formula; space group; case; theory; remark; net spin magnetisation per cell [μB]; largest local spin magnetic moment μ_spin [μB]
GaSH; #1; Cd-on-Ga substitution (site 2 of 2), 1 out of 8; r2SCAN+D3(BJ); -; 1; 0.106
Lu2Ge2O7; #12; Cl-on-O substitution (site 3 of 3), 1 out of 21; mTASK; -; 1; 0.390
Li2TiF6; #162; neutral F vacancy, 27-atom simulation cell; LDA; doubtful; 0.134; 0.448
HfTaSnSe6; #156; vanadium-on-Ta substitution, 1 out of 4; LDA; -; 2.59; 1.857